First-principles data

At the PBEsol level, Mg5S4Te [I-4m2] shows a density of 2.568 g/cm³, a mean distance to the nearest neighbour of 2.489 Å, a lattice constant a of 4.134 Å, a lattice constant c of 28.56 Å and a mean distance from the Mg site to its 4 nearest neighbours of 2.516 Å.

At the PBE+D3(BJ) level, MoNbSe$_4$ [#187] (under 4 GPa) shows a density of states within about 0.2 eV of the Fermi level of 0.442 states/eV per atom.

According to SevenNet-0 (machine-learned potential), ordered GeZr$_{0.5}$Ti$_{0.5}$O$_3$ [#25] has a volume of 13.6 Å³/atom.

At the PBE level, hcp hafnium [#194] shows a density of states within about 0.2 eV of the Fermi level of 0.781 states/eV per atom, a mean Fermi velocity of 3.596 10⁵ m/s, a Drude plasma energy (mean over directions) of 4.260 eV, a Drude plasma energy (in the basal plane) of 4.176 eV, a Drude plasma energy (along c) of 4.422 eV and a resistivity times mean free path, ρλ (mean over directions) of 13.53 10⁻¹⁶ Ω m².